compound  case  method  remark  result
Cu(111) (clean surface)  reaction SiMe2Cl2 → SiMe2Cl* + Cl* (SiMe2Cl2 = dichlorodimethylsilane), 0.88 nm² cell  r2SCAN+rVV10  -  d$_{TS}$(Si–Cl) of the bond cleaved in the reaction 2.20 angstrom; lower bound on the imaginary frequency of the transition state 166 1/cm
(2×1)-reconstructed Si$_{0.5}$Ge$_{0.5}$(100) with each dimer atom capped by one H  reaction Si-H* + MoO2Cl2 → Si-Cl* + MoHO2Cl, 1.22 nm² cell  r2SCAN+rVV10  one random arrangement of the alloy  Si–Cl separation at the saddle point for the bond that forms 2.42 angstrom; Mo–H separation at the saddle point for the bond that forms 1.83 angstrom; d$_{TS}$(Si–H) of the bond cleaved in the reaction 1.74 angstrom; lower bound on the imaginary frequency of the transition state 62 1/cm